Simulation summary

HSE06 hybrid DFT predicts that a neutral Zr vacancy (17-fold site) in Zr5CSb3 [P63/mcm] (36-atom cell, from the pure elements) (remark: doubtful: it includes the strain energy of another functional's geometry) has an E<sub>form</sub> of 2.80 eV.
r2SCAN meta-GGA gives substitutional oxygen on the nitrogen site (O<sub>N</sub>) (next to 2 Ti and 4 Zr) in TiZr<sub>4</sub>HfN<sub>6</sub> [Pm] (1 in 12) a ΔE<sub>sub</sub> of -1.61 eV.
DFT-LDA predicts that Ir<sub>2</sub>SrAs<sub>2</sub>(100) surface [I4/mmm] (8.1 Å film) has an electron work function of 3.83 eV.
r2SCAN-L gives neutral gallium on the indium site (Ga<sub>In</sub>) (next to 3 As and 1 P) in Ga<sub>4</sub>In<sub>3</sub>PAs<sub>6</sub> [P1] (28-atom cell) a calculated widest band gap in the vicinity of the Fermi level of 0.346 eV and a calculated E<sub>LUMO</sub> − E<sub>HOMO</sub> of 0.346 eV.
DFT (PBEsol) gives TiSc<sub>2</sub>B<sub>6</sub> [P6/mmm] a N(E) within ~0.2 eV of E<sub>F</sub> of 0.268 states/eV per atom, an arithmetic mean of the Voigt and Reuss shear moduli of 227.3 GPa, a Hill Young's modulus E<sub>H</sub> of 507.0 GPa, a second-order elastic constant C<sub>11</sub> of 569.4 GPa, a second-order elastic constant C<sub>12</sub> of 50.51 GPa and a second-order elastic constant C<sub>13</sub> of 85.69 GPa.
r2SCAN+SOC predicts that Ag<sub>2</sub>MgBa<sub>3</sub>(110) surface [P4/mmm] (11.4 Å film) has a calculated VBM–CBM gap of 0.00 eV.
HSE06 hybrid DFT gives CuLaS<sub>2</sub>(100) surface [Pnma] (21.5 Å film) a mean nearest-neighbour (NN) spacing of 2.441 Å, a slab thickness d between the centres of the outermost atoms of 20.08 Å and a smallest interatomic separation of 2.297 Å.
r2SCAN meta-GGA gives TlHg<sub>2</sub>CsTe<sub>4</sub> [I222] an energy at which optical absorption first reaches 10 per micrometre of 1.753 eV, an optical reflectance for 589 nm light of 28.74 %, a RI at 589 nm of 2.920, a RI at 193 nm of 1.405 and an Im(ñ) at 193 nm of 1.678.
DFT-LDA predicts that Ru<sub>3</sub>As<sub>2</sub> [P-3m1] has a calculated VBM–CBM gap of 0.00 eV.
OFR2 predicts that TiTa<sub>3</sub>Mg<sub>4</sub>N<sub>8</sub> [R-3m] has a N(E) within ~0.4 eV of E<sub>F</sub> of 0.279 states/eV per atom.
PET-OMAD-S (machine-learned potential) gives a neutral La vacancy (next to 3 As and 3 Te) in La4AsTe3 [R-3m] (32-atom cell, from the pure elements) an E<sub>form</sub> of 2.64 eV.
HSE06 hybrid DFT predicts that As substituting for Ge (site 1 of 2) in Mn3Fe3Ge2 [P-6m2] (1 in 6) (remark: doubtful: the cells may be in different spin or electronic states, so their differences needn't come from the stated change) has a N(E) within ~0.4 eV of E<sub>F</sub> of 0.311 states/eV per atom, a spin polarization around the Fermi energy of -16.69 %, a total magnetic moment per cell of 60.4 μB and a maximum local spin moment of 3.928 μB.
PET-OMat-S (machine-learned potential) gives Al<sub>6</sub>Rh<sub>3</sub>WNb<sub>2</sub> [Cmmm] a K<sub>0</sub> of 167 GPa.
DFT (PBEsol) gives Bi<sub>2</sub>SnIn<sub>2</sub>Ca [Pmc2<sub>1</sub>] an a of 4.603 Å, a b-axis length of 10.79 Å, a lattice parameter c of 7.134 Å, a density ρ of 7.555 g/cm³, a mean nearest-neighbour (NN) spacing of 3.135 Å and a smallest interatomic separation of 3.025 Å.
HSE12s gives Zn<sub>4</sub>Ag(001) surface [C2/m] (11.0 Å film) (remark: doubtful: it includes the strain energy of another functional's geometry) a γ<sub>surf</sub> of 0.89 J m-2.
r2SCAN meta-GGA predicts that ZrMnLi<sub>2</sub>Se<sub>4</sub> [P2/m] (remark: not the ground state) has a N(E) within ~0.4 eV of E<sub>F</sub> of 0.101 states/eV per atom, a spin polarization around the Fermi energy of 58.57 % and a maximum local spin moment of 4.511 μB.